Task: estimate the HSE06 ΔSCF on r²SCAN+rVV10 geometries result for a surface Si atom (bonded to F and Si, and to F and Cl of the adsorbate; 0.7 Å below the adsorbate-free surface's top heavy atom) beside reacted ClF3 (split into Cl (on Si) and 3 × F (on Si)) on F-terminated Si(100)-(2×1) (one F per dimer atom) (coverage 0.85 × 10¹⁴ cm⁻²) (remark: other products may be lower).
Answer: Si 2p3/2 core-level binding energy (CLBE, from the surface's pre-adsorption vacuum level, aligned to one measured peak) 108.72 eV and silicon 2p3/2 core-electron binding energy shift (ΔCEBE) from the same level in the substrate 3.00 eV

Task: estimate the rev-vdW-DF2 result for the band of the antisymmetric Ru-B stretch of B bonded to three Ru (mixed with the antisymmetric stretch of H bonded to B and Ru; the higher in wavenumber of 2 such; one mode per cell) at the reacting site after the step BH3 → BH2* + H* on Ru(0001) (clean) (cell area 1.0 nm²) (remark: the product may have lower forms).
Answer: mean bond distance of the stretching bonds 2.083 angstrom

Q: What does HSE06 on r²SCAN+rVV10 geometries give for polar orthorhombic (Pca21) Hf0.5Zr0.5O2 with La on 12.5% of the cation sites and compensating vacancies on 3.12% of the O sites (clamped to the polar phase's (111) plane at 0% biaxial strain, in its own lowest orientation, one quasi-random Hf14Zr14La4O62 cell) (remark: not checked against measurements)?
A: The HOMO energy relative to the polar Pca2_1 film, anion-aligned is 0.00 eV and the CBM position referenced to the CBM of the polar Pca21 film, using anion alignment is 0.00 eV.

Task: estimate the B3LYP-D4/C-PCM result for the second intermediate in the aqueous cleavage of the Si-N bond of SiF3-NHSi(CH3)3 (a cluster model of SiCN) by HF2⁻ (3 further explicit waters, etchant at 1 mol/L, associative path; at this point: adduct).
Answer: internuclear distance of the scissile Si–N bond to the leaving group 1.809 angstrom

Q: What does LAK ΔSCF on r²SCAN geometries give for a metal with a share of the trapped electrons at interstitial H (charge -1; with two electrons trapped on metals) in a-Ga-Zn-O (cation ratio Ga:Zn = 1:2) (remark: not checked against measurements; a learned potential made the glass; some sites may ionize in a larger cell; most sites include a lasting rearrangement of the glass; most sites are probably less stable than at charge +1)?
A: The site-to-site variation (1σ) in the Zn 2p core-level shift across the 38 sites where the atom in question is Zn is 0.31 eV.

Q: What does r²SCAN+rVV10 give for the reaction SiH2(NHtBu)2 → SiH2(NHtBu)* + NHtBu* (dissociative adsorption) on clean TiN(100) (1.16 nm² surface cell) (remark: its electronic state is in doubt)?
A: The ZPE contribution to the adsorption energy of the precursor state before reaction is 0.06 eV and the zero-point vibrational energy (ZPVE) correction to the reaction energy of the product relative to the separated reactants is 0.01 eV.

Q: What does r²SCAN ΔSCF on r²SCAN+rVV10 geometries give for a C atom (in CH3; bonded to 3 H, and to Si of the surface) of reacted AlMe3 (split into C2H7AlO (with OH from the slab, with no bond to the surface) and CH3 (on Si)) on Si0.5Ge0.5(100) surface with OH bound to the Si atom and H to the Ge atom of each dimer, on alternating sides of the row (coverage 0.82 × 10¹⁴ cm⁻²) (remark: not checked against measurements; one random arrangement of the alloy; other products may be lower)?
A: The C 1s core-level shift with respect to C bound to 3 H and Al in gaseous TMA is -0.91 eV, the initial-state contribution to the C 1s core-level shift relative to C bonded to 3 H and Al in gas-phase AlMe3 is 1.07 eV and the final-state relaxation contribution to the C 1s BE shift with respect to the C atom bonded to 3 H and Al in the gas-phase trimethylaluminium molecule is -1.98 eV.

Task: estimate the DFT-HSE06 result for a vacancy of Ge in rutile GeO2 [P42/mnm] (net spin 2 μB at charge 0 and 1 μB at charge -1) (remark: the same atoms are lower as another defect; such energies were too low in their lab check).
Answer: vertical emission energy for recombination of a conduction band electron with the defect in charge state 0 0.74 eV, vertical optical ionization energy, electron to the conduction band, initial charge state -1 3.13 eV, Eem for hole capture at q = -1 (vertical, if radiative) 0.65 eV and vertical absorption energy for exciting a valence band electron to the defect at charge 0 3.04 eV

Task: estimate the HSE06 ΔSCF on r²SCAN+rVV10 geometries result for an F atom (bonded to 2 La of the surface) of reacted F2 (split into 2 × F (on La)) on clean h-La2O3(0001) surface (coverage 0.83 × 10¹⁴ cm⁻²) (remark: not checked against measurements; other products may be lower; a little less sure, as it converged slowly).
Answer: chemical shift ΔEb of the fluorine 1s binding energy relative to fluorine bonded to fluorine in F2 vapour -8.55 eV

Q: What does optB88-vdW//rev-vdW-DF2 give for the surface reaction H2O2(ads) → OOH(ads) + H(ads) on Rh(111) precovered with 1.9 ethylcyclopentadienyl groups per nm² (surface cell area 1.57 nm²) (remark: the same calculation in rev-vdW-DF2 missed its lab check on clean surfaces' barriers; a reactant or product has no intact minimum; the clean surface's cell may differ in width; the clean surface's value is doubtful)?
A: The ETS(covered) − ETS(clean), both relative to the gas phase is -0.02 eV.

Q: What does PBE0-D3(BJ) on r²SCAN+rVV10 geometries give for the reaction Ge-Se + HCl → Ge-Cl + H-Se of one molecule with one Ge-Se bond in GeSe2 (amorphous) (site selected as typical, Ge–Se distance 2.35 Å, first shell of 4 Se for the attacked Ge and 2 Ge for the leaving Se, Ge–Se–Ge = 107°) (remark: a learned potential made the glass; the highest of 2 saddles)?
A: The calculated zone-center band gap of the transition-state supercell is 2.20 eV.

Q: What does DFT (LDA) give for Na/B co-doped rocksalt ZnO with 4.17% Na and 4.17% B on the cation sites (no applied stress, one SQS realization with cell contents Zn44Na2B2O48) (remark: not checked against measurements)?
A: The lattice parameter a is 4.228 angstrom.

Q: What does LAK on r²SCAN geometries give for an O atom (bonded to 3 In and 1 Zn; 3.99 Å from the defect) at interstitial H (charge +1; as a hydroxyl; nearest metals Ga at 2.3 Å, Ga at 2.6 Å, In at 2.7 Å, Ga at 2.8 Å and In at 3.0 Å) in amorphous In-Ga-Zn-O (In:Ga:Zn = 1:2:1) (remark: such values missed their lab check; a learned potential made the glass)?
A: The ¹⁷O QCC (C_Q) is 2.86 MHz.

Q: What does DFT-HSE06 give for a nearest-neighbor In(Ga)–V(Ga) pair in wurtzite GaN (charge -2, spin 1/2, about Cs symmetry, nucleus: Ga with 4 N at 1.93 to 1.96 Å, 3.02 Å from the atom with the most spin)?
A: The ⁶⁹Ga quadrupolar coupling constant CQ is -5.05 MHz, the η is 0.57, the N↑ − N↓ in the atom's Voronoi cell is -0.002 electrons, the PAW-sphere s spin population of the atom is -0.001 electrons, the Np↑ − Np↓ in the atom's PAW sphere is -0.002 electrons and the Nd↑ − Nd↓ in the atom's PAW sphere is -0.001 electrons.

Task: estimate the DFT-r2SCAN result for interstitial N in wurtzite AlN [P63mc] (charge 0, Cs symmetry, local vibrational mode: the only one, mainly a stretch of N-N).
Answer: mode kinetic energy fraction on N at 1.38 Å from the defect's N 0.54, fraction of the mode's kinetic energy localized on the defect's N atom 0.45 and angle of the mode eigenvector to the crystallographic c axis at the defect's nitrogen atom 39 °

Q: What does HSE06 ΔSCF on r²SCAN+rVV10 geometries give for a Cl atom (bonded to Mo; one of 2 alike) of intact adsorbed MoOCl4 on clean anatase TiO2(101) surface (coverage 0.86 × 10¹⁴ cm⁻²) (remark: its lab check passed, but had no case like this; partly dissociated, with a bond stretched by over 18%; at best metastable, as a reacted form is lower; less sure, as electrons probably drifted into a level that the hole pulls down)?
A: The Cl 2p3/2 core-level binding energy (CLBE, from the surface's pre-adsorption vacuum level, aligned to one measured peak) is 204.11 eV.

Task: estimate the DFT-HSE06 result for Be on Zr's site in monoclinic ZrO2 [P21/c] (remark: this charge state isn't settled).
Answer: Be dopant offset from the lattice site at q = +2 1.12 angstrom

Task: estimate the DFT-PBEsol result for diffusion of the interstitial C along the coincidence interface of RuAl(110) with Ti(0001) (10:18 interface supercell, azimuthal rotation 5.3°, misfit strain of -2.2% and -4.2% taken up by Ti) (remark: the same calculation in r2SCAN missed its lab check; an idealized interface; the defect probably lies lower away from the interface).
Answer: ΔEm ([001]) 1.27 eV, ΔEm ([1-10]) 1.27 eV, lowest-direction migration energy relative to bulk -0.45 eV and migration barrier in the easiest direction minus the bulk's, plus the segregation energy -2.10 eV

Task: estimate the DFT-HSE06 result for Au(Nb) in B-Nb2O5.
Answer: Au–O nearest-neighbour bond length for charge -4 1.96 angstrom and Au dopant offset from the lattice site at q = -4 0.98 angstrom

Q: What does DD-RSH-CAM give for Li(Ge) in triclinic ordered GeSe0.25S0.75 [No. 2] (ordered compound, not a random alloy, Wyckoff site 2i, 3 × S at d_avg = 2.44 Å) (remark: this method missed its lab check)?
A: The maximum stable charge state, q_max is 0.00 e and the lowest charge state that is stable is -1 e.

Q: What does DFT-r2SCAN give for an In atom (bonded to 4 O; to 5 O without the defect; 2.17 Å from the defect) at an O vacancy (charge +2; the missing O was bonded to 1 In and 2 Zn; nearest metals Zn at 2.0 Å, Zn at 2.1 Å, In at 2.2 Å, Zn at 3.4 Å and Zn at 3.6 Å) in a-In-Zn-O (cation ratio In:Zn = 1:1) (remark: not checked against measurements; a learned potential made the glass; without the cell's charged background, about 0.2 eV higher per unit of positive charge; with the core hole its sign may differ)?
A: The initial-state In 1s binding energy relative to the average for indium in the defect-free film is 0.59 eV and the ΔEB(In 1s, initial state) with respect to the same site in the defect-free cell is 0.70 eV.

Q: What does DFT-HSE06 give for a nearest-neighbor Al(Si)–Zr(Si) pair in alpha-quartz SiO2 (spin-1/2 center with charge 0 and roughly C1 symmetry) (remark: HSE06, which gave the structure, may spread the hole too far)?
A: The total net spin on aluminum atoms is -0.01 electrons, the total net spin on oxygen atoms is 1.02 electrons, the total net spin on silicon atoms is 0.00 electrons and the total net spin on zirconium atoms is 0.00 electrons.

Task: estimate the PBEsol on r²SCAN+rVV10 geometries result for a free-standing (101) film of 7 cation layers cut from polar orthorhombic (Pca21) Hf0.5Zr0.5O2 (polar axis c, Hf and Zr in alternate planes, bare) (remark: not checked against measurements; it may have no barrier to the lower form; only metastable).
Answer: vacuum-level shift on going from the negatively to the positively polarised face -1.77 eV

Q: What does DFT-r2SCAN give for an O atom (bonded to 1 In and 3 Zn at 1.89 to 2.11 Å) in amorphous In-Ga-Zn-O (In:Ga:Zn = 2:1:3) (undefected host, quenched structure no. 4) (remark: such values missed their lab check; a learned potential made the glass)?
A: The ¹⁷O QCC (C_Q) is 2.31 MHz and the quadrupole asymmetry parameter η is 0.69.